Simulation summary

Crystal & Case & Method & Remark & Initial-state O 1s binding energy relative to the average for oxygen in the defect-free film [eV] & Initial-state O 1s core-level shift (CLS) from the same atom's binding energy in the pristine structure [eV] \\
\hline
InGaZnO$_{4}$ quenched into the amorphous state at 3 K ps⁻¹ & O atom (bonded to 2 Ga and 1 Zn; 3.12 Å from the defect) at an O vacancy holding one H (charge -1; as H on metal; the missing O was bonded to 2 Ga and 1 Zn; nearest metals Ga at 1.6 Å, Zn at 1.7 Å, Ga at 2.1 Å, Ga at 3.1 Å and Zn at 3.5 Å) & DFT (r2SCAN) & not checked against measurements; a learned potential made the glass; it may ionize in a larger cell; metals trap two of the electrons, and in HSE06 such forms are almost never as stable as charge +1; without the cell's charged background, about 0.2 eV higher per unit of positive charge; with the core hole its sign may differ & 0.00 & -0.03 \\